First-principles data

Q: What does r²SCAN give for a neutral Sr-on-Bi antisite in SrAuBiSe3 in P21/m (24-atom cell)?
A: The average outward displacement of the defect's nearest neighbors is 0.044 Å and the maximum displacement of a host atom from its unrelaxed position is 0.230 Å.

Task: estimate the PBEsol result for a V_Pt^{0} center in FePtCu2 in P4mm (32-site supercell).
Answer: average outward displacement of the defect's nearest neighbors -0.064 Å and maximum displacement of a host atom from its unrelaxed position 0.081 Å

Task: estimate the r²SCAN result for a V_In^{0} center in BaIn2Sb in P4mm (32-site supercell).
Answer: average outward displacement of the defect's nearest neighbors -0.050 Å and maximum displacement of a host atom from its unrelaxed position 0.089 Å

Q: What does r2SCAN+rVV10 give for a V_Mo^{0} center (site 3 of 3) in ordered W0.25Mo0.75S1.5Te0.5 in Pm (24-site supercell)?
A: The average outward displacement of the defect's nearest neighbors is 0.063 Å and the maximum displacement of a host atom from its unrelaxed position is 0.762 Å.